1. Hf2N2O in I4/mmm: DFT-LDA calculated min. direct gap 2.106 eV
2. V4MoAl in P4/mmm, pressurized to 6 GPa: HISS (remark: without LO-TO splitting) highest phonon wavenumber at q = 0 (without LO–TO splitting) 372 1/cm
3. zincblende aluminum phosphide: r2SCANh volume per atom 20.4 Å^3/atom
4. PbSi3 in Fmm2, on the lattice of SnSi3: DFT-LDA density of states within about 0.2 eV of the Fermi energy 0.068 states/eV per atom